- a-Si3N4 with an areal density of 4.3 per nm² for NH2 and 4.3 per nm² for NH, reaction N-H* + Ru(EtCp)(NC4H4) → N-Ru(NC4H4)* + EtCpH (Ru(EtCp)(NC4H4) = (ethylcyclopentadienyl)(pyrrolyl)ruthenium), 1.16 nm² supercell: optB88-vdW//r2SCAN+rVV10 (remark: not checked against measurements; its edge-sharing tetrahedra may be unusually reactive; one patch of a glass that a learned potential made; the slab has a lower form) reaction energy (from the separated reactants to the adsorbed products) 0.52 eV
- ZrO2 in Pca21, Si on O's site, on the 4a site with 3 Zr + 1 O neighbours at a mean 2.23 Å: HSE06 (remark: the host's gap may be too narrow) transition level above valence band (+4/+2) 3.50 eV, transition level below conduction band (+4/+2) 2.03 eV, transition level above valence band (+2/0) 3.96 eV, transition level below conduction band (+2/0) 1.57 eV, transition level above valence band (0/-2) 4.54 eV, transition level below conduction band (0/-2) 0.98 eV
- gas-phase reaction Si(CH3)3(N(CH3)2) + Si(CH3)(OSiH3)3 → Si(CH3)4 + Si(OSiH3)3(N(CH3)2), second reactant: a molecular model of a methyl; surface modeled: a low-k organosilicate: ωB97X-D3(BJ) Si-C distance (new bond in the first product) 1.88 Å, Si-C Mayer bond order (new bond in the first product) 1.12, Hirshfeld charge on the Si in the first product 0.39 e, Si-N distance (new bond in the second product) 1.69 Å, Si-N Mayer bond order (new bond in the second product) 1.21, Hirshfeld charge on the Si at the reaction site in the second product 0.57 e
- Re(0001) with a terrace Br coverage of 1.0 nm⁻², etch step *ReBr2 + *Br → ReBr3(g) (the Re is an adatom, and takes Br from the terrace), 1.05 nm² surface cell: transition-state theory on rev-vdW-DF2//r2SCAN+rVV10 (remark: not checked against measurements; the products lie above the transition state) log10 of the rate constant of crossing the barrier in s⁻¹ (from an intermediate, 25 °C) -9.4, log10 of the rate constant of crossing the barrier in s⁻¹ (from an intermediate, 250 °C) 0.0, log10 of the rate constant of crossing the barrier in s⁻¹ (from an intermediate, 600 °C) 5.0
- a free-standing (010) film of 6 cation layers cut from polar orthorhombic (Pca21) HfO2, polar axis c, at -3% biaxial strain, bare: r2SCAN+rVV10 (remark: this method missed its lab check) change from the bulk in the spacing between cation layers 1 and 2 (counted from the surface, mean of both faces) 10.3 %, change from the bulk in the spacing between cation layers 2 and 3 (counted from the surface, mean of both faces) -0.2 %, change from the bulk in the spacing between cation layers 3 and 4 (counted from the surface, mean of both faces) 0.2 %
- Ir in Fm-3m, Rh solute atom at an Ir lattice site, coherent TB on (111),: r2SCAN (remark: not checked against measurements) segregation energy (on the site nearest the fault plane, negative if bound) -0.037 eV
- Cl substituting for Si at the Σ9 (221)[1-10] symmetric tilt grain boundary in fluorite CoSi2, area per solute atom of 1.27 nm²: PBEsol (remark: not checked against measurements) segregation energy from a substitutional site in bulk CoSi2 (negative if bound) (most stable site) -0.92 eV
- bare W(110) surface, reaction MoO2Cl2 → MoO2Cl2* (between the inhibitors) at a full inhibitor layer of acetylacetone (enol) (bound by Hacac → C5H7O2* + ½ H2; 2.7 per nm²), 1.48 nm² supercell, gas pressure 10 Pa: transition-state theory on rev-vdW-DF2//r2SCAN+rVV10 (remark: not checked against measurements; from a constrained structure, not a true saddle; the top may be a constrained point on the way into the layer; with estimated vibrations) log10 of the net rate per site in s⁻¹, ignoring competing reactions (250 °C) -1.7, log10 of the net rate per site in s⁻¹, ignoring competing reactions (400 °C) -1.4, log10 of the net rate per site in s⁻¹, ignoring competing reactions (550 °C) -1.2
- gaseous ZnBr2, name: zinc dibromide: r2SCAN-D4//ωB97X-D3(BJ) (remark: this method's mean absolute error is over its lab check's limit) vertical ionization energy 10.24 eV
- amorphous SiCN:H dielectric whose H atomic fraction is 21% (represented by Si46N32C26H28), reaction Si-N + NH3 → Si-NH2 + H-N of one molecule with one Si-N bond, single representative site, d(Si–N) = 1.86 Å, attacked Si coordination: 2 N + 2 C, leaving N coordination: 3 Si, ∠Si–N–Si = 117° and 128° to the breaking bond: PBE0-D3(BJ) on r2SCAN+rVV10 geometries (remark: barely checked against measurements; the glass is a bond-switching model; this glass's gap and easiest reactions may be those of defects; probably about 0.2 eV too low, to judge by coupled cluster on molecules; a higher saddle may lie on the way; counted from a lower form of the glass) transition-state energy (relative to the free gas and the empty glass) 2.34 eV
- clean AlN(11-20), reaction GaCH3(g) → GaCH3* (adsorption of a growth species), 1.07 nm² cell: rev-vdW-DF2//r2SCAN+rVV10 (remark: not checked against measurements) adsorption energy (negative if bound) -2.24 eV
- bare wurtzite ZnO(10-10), etch step *Zn + *OH + HF(g) → *Zn-F + H2O(g) (HF turning OH into H2O; once the site has reacted with 1 HF), 1.34 nm² cell: r2SCAN+rVV10 change in the cell's outward dipole (after the step, with any gaseous product gone, from the surface before the step) 0.00 e Å
- Os in P63/mmc, freestanding nanowire (growth direction [10-10], diameter 0.55 nm), periodic cell of 8 atoms, current parallel to the wire, at 300 K: RPBE on rescaled r2SCAN geometries (remark: not checked against measurements; functionals differ widely on its moments; its moments gain little, and may vanish with more k-points) ballistic conductance (Fermi level shifted by -0.2 eV) 2.55 G₀, ballistic conductance (Fermi level shifted by -0.1 eV) 3.83 G₀, ballistic conductance (Fermi level shifted by +0.1 eV) 4.82 G₀, ballistic conductance (Fermi level shifted by +0.2 eV) 4.80 G₀
- rock-salt MgO with 4 Be for Mg in 16 formula units, one quasi-random cell, (001) film clamped to the lattice of TiN, space group P1: r2SCAN+rVV10 (remark: not checked against measurements) computed band gap 5.37 eV
- gas-phase dissociative ionization e⁻ + ScCl2(OEt) → ScCl(OEt)⁺ + Cl + 2 e⁻: CCSD(T)//ωB97X-D3(BJ) (remark: not checked against measurements) thermochemical threshold energy at 0 K 11.61 eV
- surface reaction CH3C(O)CC(CH3)O(ads) + O(ads) → CH3C(O)CC(CH2)O(ads) + OH(ads) on Mo(110): r2SCAN+rVV10//rev-vdW-DF2 (remark: not checked against measurements) reaction energy (each species adsorbed separately) 0.86 eV
- gas-phase dissociation SnCl2(NMe2)⁻ → SnCl2 + NMe2⁻: ωB97M-V//ωB97X-D3(BJ) (remark: not checked against measurements) dissociation energy at 0 K 3.69 eV
- cyclo[C(CH2CH3)CH2CH2CH2CH]* on Al-terminated RuAl(100): r2SCAN+rVV10//rev-vdW-DF2 (remark: the same calculation in rev-vdW-DF2 missed its lab check) adsorption energy (negative if bound) -0.81 eV, formation energy (against CH4(g) and H2(g)) 5.85 eV
- amorphous InGaZnO4, O atom (bonded to 2 In and 1 Zn; 3.22 Å from the defect) at an O vacancy holding one H (charge +1; as H on metal; the missing O was bonded to 2 In and 1 Ga; nearest metals Ga at 1.8 Å, In at 2.2 Å, In at 3.0 Å, Ga at 3.7 Å and Ga at 3.7 Å): HSE06 on r2SCAN geometries (remark: such values missed their lab check; a learned potential made the glass) quadrupole coupling C_Q of ¹⁷O 5.20 MHz
- cleavage of HCl* to Cl* + H* on Rh(111) with a preadsorbed N adlayer of areal density 6.0 nm⁻², surface cell area 1.01 nm²: optB88-vdW//rev-vdW-DF2 (remark: the same calculation in rev-vdW-DF2 missed its lab check on clean surfaces' barriers; the layer has a lower arrangement that the search missed; the layer rearranges into a lower form than its reference) activation barrier from the adsorbed reactant 0.09 eV
- the aqueous cleavage of the Si-O bond of Si(OH)3-OSiH3 (a cluster model of SiO2) by water (helped by H3PO4), 3 further explicit waters, etchant at 1 mol/L, associative path: ωB97M-V/SMD//B3LYP-D4 (remark: this method missed its lab check; the change with temperature is unreliable) Gibbs energy barrier at 80 °C (largest rise from the reactants or any minimum reached first) 97.2 kJ/mol, log10 of the Eyring rate per bond in s⁻¹ (80 °C, 1 mol/L of etchant) -1.5, Gibbs energy barrier at 160 °C (largest rise from the reactants or any minimum reached first) 115.6 kJ/mol, log10 of the Eyring rate per bond in s⁻¹ (160 °C, 1 mol/L of etchant) -1.0
- non-crystalline SiO2 with 4.1 surface OH groups per square nanometer, bis(cyclopentadienyl)dimethylhafnium adsorbed on a full inhibitor layer of bis(dimethylamino)dimethylsilane (bound by SiMe2(NMe2)2 + H* → SiC4H12N* + C2H7N; 2.1 per nm²), 1.45 nm² supercell, gas pressure 10 Pa: transition-state theory on ωB97M-V//r2SCAN+rVV10 (remark: not checked against measurements; one patch of a glass that a learned potential made; the slab has a lower form; with estimated vibrations) log10 of the equilibrium fractional coverage by the intact molecule, ignoring reactions (250 °C) -5.5
- amorphous oxide with a metal composition of In:Ga:Zn = 4:2:3, O atom (bonded to 3 In; 2.66 Å from the defect) at an O vacancy (charge 0; the missing O was bonded to 1 In, 1 Ga and 1 Zn; nearest metals Ga at 1.5 Å, In at 1.7 Å, Zn at 2.3 Å, In at 3.2 Å and Zn at 3.4 Å): HSE06 on r2SCAN geometries (remark: such values missed their lab check; a learned potential made the glass) quadrupole coupling C_Q of ¹⁷O 4.82 MHz
- CF3⁺ formation from gas-phase CHF3 (e⁻ + CHF3 → CF3⁺ + H + 2e⁻): ωB97M-V//ωB97X-D3(BJ) thermochemical threshold energy at 0 K 13.44 eV
- splitting of adsorbed MoO2Cl2 into adsorbed MoO2Cl and one Cl adatom on the Si-terminated (112) face of tetragonal MoSi2 precovered with chlorine at an areal density of 8.1 atoms/nm², surface cell area 1.24 nm²: harmonic transition-state theory on optB88-vdW//rev-vdW-DF2 (remark: the same calculation in rev-vdW-DF2 missed its lab check on clean surfaces' barriers; the surface itself rearranges; the layer rearranges into a higher form than its reference, and a lower one may exist; it may split as it lands; the layer has a lower arrangement that the search missed; may include a further rebuilding of the surface; no saddle was found on the path; may be too fast, as any rise to the separated fragments isn't counted) log10 of the forward rate constant in s⁻¹ (200 °C) 9.2, log10 of the forward rate constant in s⁻¹ (300 °C) 10.0, log10 of the forward rate constant in s⁻¹ (400 °C) 10.6
- NiAl in Pm-3m, Cl trapped at a vacancy of Ni, Cl next to 8 Al and 6 Ni, including the vacancy's formation, Cl taken from HCl with release of H2, removed Ni referred to the pure element: r2SCAN (remark: not checked against measurements) solution energy (without zero-point energy) 4.74 eV, solution energy (with zero-point energy) 4.71 eV
- Ga on N's site in free-standing monolayer h-BN: dielectric-dependent range-separated hybrid r2SCAN (remark: the conduction band edge is a weakly bound state; such values missed their lab check) transition level below conduction band (+1/0) 4.90 eV, transition level below conduction band (0/-1) 2.03 eV
- GaN(0001) slab with its topmost Ga atoms present as 75% Ga–NH2 and 25% Ga–NH3, band of the Ga-N stretch of NH2 bonded to Ga (mixed with the torsion of NH2 bonded to Ga; motion of the slab's own bonds; 10 modes per cell), cell area 1.0 nm²: r2SCAN+rVV10 (remark: the slab has an unscreened polarization field) mean length of the stretching bonds 1.920 Å, Cartesian force constant between the bond's two atoms (along the bond) 11.2 eV/Å², share of the named motion in the band 68 %
- Si(100)-(2×1), with one H on each dimer atom, band of the Si-Si stretch of Si bonded to three C and Si (mixed with the motion of the slab's own bonds; one mode per cell) at the reacting site after the step Si-H* + SiMe3(NMe2) → Si-SiMe3* + HNMe2, 1.2 nm² cell: PBEsol (remark: not checked against measurements; the product may have lower forms; less sure, as it couples to atoms that were held; rough, from few k-points) infrared intensity (per cell, summed over both in-plane directions) 7.9 km/mol
- clean Cu(111) vs. amorphous HfO2 with 6.7 OH/nm², initial uptake of tetrakis(tert-butoxo)hafnium with no inhibitor, gas-phase precursor at a pressure of 10 Pa: transition-state theory on r2SCAN+rVV10 (no better than guessing on published processes) (remark: this method missed its lab check on sticking probabilities; first steps on ideal surfaces, not a film's selectivity; one patch of a glass that a learned potential made; the limits are for a further step that takes 1 s or no time; this approach missed its lab check on selectivity) lower limit of log10 of the uptake rate on Cu(111) over that on HfO2 (350 °C) -3.9, upper limit of log10 of the uptake rate on Cu(111) over that on HfO2 (350 °C) -0.2
- H-terminated Si0.5Ge0.5(001)-(2×1) apart from the reaction site, pseudomorphically strained to Si (−2.0%), reaction SiHCl3(g) → SiHCl2* + Cl* (dissociative adsorption) at the two atoms of one dimer (bare Si and bare Si), 2.36 nm² surface cell: transition-state theory on ωB97M-V//r2SCAN+rVV10 (remark: r2SCAN+rVV10 missed its lab check on barriers; one random arrangement of the alloy) log10 of the rate of crossing the barrier in s⁻¹ (from the gas at 1 Torr, per free site, 400 °C) 2.4, log10 of the rate of crossing the barrier in s⁻¹ (from the gas at 1 Torr, per free site, 600 °C) 2.2, log10 of the rate of crossing the barrier in s⁻¹ (from the gas at 1 Torr, per free site, 800 °C) 2.1, log10 of the rate of crossing the barrier in s⁻¹ (from the gas at 1 Torr, per free site, 1000 °C) 2.0, log10 of the rate constant of crossing the barrier in s⁻¹ (from the adsorbed state, 400 °C) 9.7, log10 of the rate constant of crossing the barrier in s⁻¹ (from the adsorbed state, 600 °C) 10.2
- the gas-phase ion-pair formation e⁻ + ZnEt2(NMe3) → ZnEt(NMe3)⁺ + C2H5⁻ + e⁻: r2SCAN-D4//ωB97X-D3(BJ) (remark: not checked against measurements) thermochemical threshold energy at 0 K 7.78 eV